Computed values

formula, symmetry, system, theory, remark, result
BeP2, P41212, electrons, r²SCAN with spin–orbit coupling, -, Seebeck coefficient at 900 K (doping 1e+18 per cm³) -669 μV/K; Seebeck coefficient at 900 K (doping 1e+19 per cm³) -471 μV/K; Seebeck coefficient at 900 K (doping 1e+20 per cm³) -275 μV/K; Seebeck coefficient at 900 K (doping 1e+21 per cm³) -104 μV/K
ordered SnSe0.5S1.5, #8, electron carriers, r²SCAN with spin–orbit coupling, -, Seebeck coefficient at 900 K (doping 1e+18 per cm³) -687 μV/K; Seebeck coefficient at 900 K (doping 1e+19 per cm³) -492 μV/K; Seebeck coefficient at 900 K (doping 1e+20 per cm³) -297 μV/K; Seebeck coefficient at 900 K (doping 1e+21 per cm³) -121 μV/K
CaTi(PO4)2, #12, holes in the valence band, r²SCAN with spin–orbit coupling, -, Seebeck coefficient at 900 K (doping 1e+18 per cm³) 811 μV/K; Seebeck coefficient at 900 K (doping 1e+19 per cm³) 613 μV/K; Seebeck coefficient at 900 K (doping 1e+20 per cm³) 414 μV/K; Seebeck coefficient at 900 K (doping 1e+21 per cm³) 215 μV/K
Hf2Pd2InBi, I-42d, holes, HSE06 with spin–orbit coupling, -, Seebeck coefficient at 900 K (doping 1e+18 per cm³) -42 μV/K; Seebeck coefficient at 900 K (doping 1e+19 per cm³) 107 μV/K; Seebeck coefficient at 900 K (doping 1e+20 per cm³) 291 μV/K; Seebeck coefficient at 900 K (doping 1e+21 per cm³) 124 μV/K
MgZnTeSe, #160, holes in the valence band, HSE06 with spin–orbit coupling, -, Seebeck coefficient at 900 K (doping 1e+18 per cm³) 575 μV/K; Seebeck coefficient at 900 K (doping 1e+19 per cm³) 378 μV/K; Seebeck coefficient at 900 K (doping 1e+20 per cm³) 190 μV/K; Seebeck coefficient at 900 K (doping 1e+21 per cm³) 70 μV/K
Sr2ScAlO5, #46, electron carriers, HSE06 with spin–orbit coupling, -, Seebeck coefficient at 900 K (doping 1e+18 per cm³) -554 μV/K; Seebeck coefficient at 900 K (doping 1e+19 per cm³) -357 μV/K; Seebeck coefficient at 900 K (doping 1e+20 per cm³) -172 μV/K
ZnInGaTe2Se2, #5, electron carriers, HSE06 with spin–orbit coupling, -, Seebeck coefficient at 900 K (doping 1e+18 per cm³) -502 μV/K; Seebeck coefficient at 900 K (doping 1e+19 per cm³) -307 μV/K; Seebeck coefficient at 900 K (doping 1e+20 per cm³) -137 μV/K
Ba3CaSn2O6, #164, electron carriers, HSE06 with spin–orbit coupling, -, Seebeck coefficient at 900 K (doping 1e+18 per cm³) -705 μV/K; Seebeck coefficient at 900 K (doping 1e+19 per cm³) -507 μV/K; Seebeck coefficient at 900 K (doping 1e+20 per cm³) -315 μV/K; Seebeck coefficient at 900 K (doping 1e+21 per cm³) -153 μV/K
Sr4Ta2O9, #176, holes in the valence band, r²SCAN with spin–orbit coupling, "The holes are so heavy that they may hop rather than move in bands, which the calculation assumes", Seebeck coefficient at 900 K (doping 1e+18 per cm³) 836 μV/K; Seebeck coefficient at 900 K (doping 1e+19 per cm³) 638 μV/K; Seebeck coefficient at 900 K (doping 1e+20 per cm³) 440 μV/K; Seebeck coefficient at 900 K (doping 1e+21 per cm³) 241 μV/K
Sr3Sc2O6, I4/mmm, holes, HSE06 with spin–orbit coupling, -, Seebeck coefficient at 900 K (doping 1e+18 per cm³) 693 μV/K; Seebeck coefficient at 900 K (doping 1e+19 per cm³) 495 μV/K; Seebeck coefficient at 900 K (doping 1e+20 per cm³) 300 μV/K; Seebeck coefficient at 900 K (doping 1e+21 per cm³) 136 μV/K
La2Bi2Ti3O12, I4/mmm, electrons, r²SCAN with spin–orbit coupling, -, Seebeck coefficient at 900 K (doping 1e+18 per cm³) -634 μV/K; Seebeck coefficient at 900 K (doping 1e+19 per cm³) -437 μV/K; Seebeck coefficient at 900 K (doping 1e+20 per cm³) -251 μV/K; Seebeck coefficient at 900 K (doping 1e+21 per cm³) -109 μV/K
MoTeO6, #148, holes in the valence band, r²SCAN with spin–orbit coupling, -, Seebeck coefficient at 900 K (doping 1e+18 per cm³) 860 μV/K; Seebeck coefficient at 900 K (doping 1e+19 per cm³) 662 μV/K; Seebeck coefficient at 900 K (doping 1e+20 per cm³) 464 μV/K; Seebeck coefficient at 900 K (doping 1e+21 per cm³) 267 μV/K